According to PET-OMat-S+D3(BJ) (machine-learned potential), hafnium tin sulfide (HfSnS4) (P3m1, No. 156) has a minimum optical phonon frequency ω_min at the Γ point (imaginary modes negative) of 22.52 1/cm. At the PET-MAD-S 1.6+D3(BJ) (machine-learned potential) level, ZrGe5N8 (R-3m, No. 166) shows a minimum optical phonon frequency ω_min at the Γ point (imaginary modes negative) of 94.59 1/cm, a lattice thermal conductivity (κ_xx + κ_yy + κ_zz)/3 at 300 K of 11.24 W/m-K, a lattice thermal conductivity perpendicular to the c axis at 300 K of 9.241 W/m-K, a lattice contribution to the c-axis thermal conductivity at 300 K of 15.24 W/m-K and a direction-averaged lattice contribution to the thermal conductivity at 300 K with every element isotopically pure of 11.66 W/m-K. According to GGA-PBEsol, the Ta-Au compound TaAu2 (P6/mmm, No. 191) has a minimum optical phonon frequency ω_min at the Γ point (imaginary modes negative) of 44.84 1/cm. At the MACE-MPA-0 (machine-learned potential) level, Cd3Zn2S4Se (R3m) (-1.5% uniaxial strain along [11-20], other dimensions held) shows a minimum optical phonon frequency ω_min at the Γ point (imaginary modes negative) of 22.75 1/cm. According to r²SCAN, magnesium cadmium zinc sulfide (MgCdZn4S6) (Pmm2, No. 25) has a minimum optical phonon frequency ω_min at the Γ point (imaginary modes negative) of 45.29 1/cm, a lattice thermal conductivity (κ_xx + κ_yy + κ_zz)/3 at 300 K of 11.05 W/m-K and a direction-averaged lattice contribution to the thermal conductivity at 300 K with every element isotopically pure of 11.55 W/m-K. At the PET-MAD-S 1.6 (machine-learned potential) level, silver mercury indium sulfide (AgHg2InS4) (I-42m, No. 121) shows a minimum optical phonon frequency ω_min at the Γ point (imaginary modes negative) of 18.77 1/cm. At the HSE level, the W-Pd compound WPd3 (P6_3/mmc, No. 194) shows a minimum optical phonon frequency ω_min at the Γ point (imaginary modes negative) of 94.38 1/cm. At the r²SCAN level, the Ti-Ni compound Ti2Ni (I4/mmm, No. 139) (+2.4% biaxial strain in the (001) plane) shows a minimum optical phonon frequency ω_min at the Γ point (imaginary modes negative) of 165.5 1/cm.